With RPBE ΔSCF on r2SCAN+rVV10 geometries, we obtain for a surface Co atom (bonded to 9 Co, and to Cl and Ti of the adsorbate; 0.2 Å above the adsorbate-free surface's top heavy atom) beside the adsorbed product of the step TiCl4 → TiCl3* + Cl* on clean Co(0001) (coverage = 1.19/nm2) (remark: its lab check passed, but had no case like this; its calibration, in a metal, may not carry over; the product may have lower forms; about the mean of a spin-split line) a Co 2p3/2 BE (vs. EF, one-point calibration to experiment) of 778.11 eV.
With RPBE ΔSCF on r2SCAN+rVV10 geometries, we obtain for a surface Co atom (bonded to 7 Si, and to Ni of the adsorbate; 0.5 Å below the adsorbate-free surface's top heavy atom) beside intact adsorbed NiCp2 on bare CoSi2(111), ending in a Si-Co-Si trilayer (coverage 0.91 per nm²) (remark: its lab check passed, but had no case like this; partly dissociated, with a bond stretched by over 18%; its calibration, in a metal, may not carry over) a Co 2p3/2 BE (vs. EF, one-point calibration to experiment) of 778.33 eV.
Calculations on a Co atom (bonded to 7 C, and to W of the surface) of intact adsorbed CoCp(CO)2 on bare W(110) (coverage 0.88 per nm²) with RPBE ΔSCF on r2SCAN+rVV10 geometries (remark: its lab check passed, but had no case like this; its calibration, in a metal, may not carry over; at best metastable, as a reacted form is lower; less sure for a transition metal in a compound) yield a Co 2p3/2 BE (vs. EF, one-point calibration to experiment) of 779.27 eV.
Calculations on a Co atom (bonded to 7 C) of intact adsorbed CoCp(CO)2 on bare anatase TiO2(101) (coverage 0.86 per nm²) with r2SCAN ΔSCF on r2SCAN+rVV10 geometries (remark: its lab check passed, but had no case like this; its calibration, in a metal, may not carry over; less sure for a transition metal in a compound) yield a Co 2p3/2 core ionization energy (relative to the vacuum level of the surface with no adsorbate, calibrated using one experimental peak) of 786.32 eV.
With HSE06 ΔSCF on r2SCAN+rVV10 geometries, we obtain for a Co atom (bonded to 7 C, and to Al of the surface) of intact adsorbed CoCp(CO)2 on clean AlN(101̄0) surface (coverage = 1.08/nm2) (remark: its lab check passed, but had no case like this; its calibration, in a metal, may not carry over; less sure for a transition metal in a compound) a Co 2p3/2 core ionization energy (relative to the vacuum level of the surface with no adsorbate, calibrated using one experimental peak) of 785.72 eV.